Computed values

At the r²SCAN level, Co₂ZrGa (P6₃/mmc) shows a magnitude of the Zr quadrupole coupling constant of 7.47 MHz, a highest ν_NQR(Zr) of 2.07 MHz, an electric field gradient (EFG) Vzz at gallium nuclei of 9.69 ×10²¹ V/m², an EFG asymmetry (Ga) of 0.04, a magnitude of the Ga quadrupole coupling constant of 40.1 MHz and a highest ν_NQR(Ga) of 20.0 MHz.